transition-state theory on optB88-vdW//r2SCAN+rVV10 (no better than guessing on published processes) predicts that the initial uptake of tricarbonyl(1,3-cyclohexadiene)ruthenium with no inhibitor on bare Ru(0001) versus amorphous Ta2O5 with 4.7 OH per nm² (precursor at 10 Pa) (remark: r2SCAN+rVV10 missed its lab check on sticking probabilities; first steps on ideal surfaces, not a film's selectivity; one patch of a glass that a learned potential made; the slab has a lower form; this approach missed its lab check on selectivity; uptake on Ru(0001) may be too high; uptake on Ta2O5 may be too low) has a decadic logarithm of the uptake rate ratio r(Ru(0001))/r(Ta₂O₅) at 150 °C of 9.7, a decadic logarithm of the uptake rate ratio r(Ru(0001))/r(Ta₂O₅) at 250 °C of 9.0 and a decadic logarithm of the uptake rate ratio r(Ru(0001))/r(Ta₂O₅) at 350 °C of 8.4.